First-principles data

Crystal; Symmetry; System; Functional; Result
VW3S7Se; #156; Sb_{Se}, 1/4 substitution; r2SCAN meta-GGA; "density of states within about 0.4 eV of the Fermi level 0.200 states/eV per atom; largest spin moment on one atom 0.931 μB"
InPdCa2; #123; Cd_{In}, 1/8 substitution; HSE06 hybrid DFT; density of states within about 0.4 eV of the Fermi level 0.419 states/eV per atom
Zn8AuMg3; #8; V_{Mg}× (next to 3 Au, 1 Mg and 12 Zn), supercell of 36 atoms; r²SCAN+SOC; density of states within about 0.4 eV of the Fermi level 0.237 states/eV per atom
Pt3Te8; R-3; neutral H interstitial, 33-atom cell; DFT (PBEsol); density of states within about 0.4 eV of the Fermi level 0.481 states/eV per atom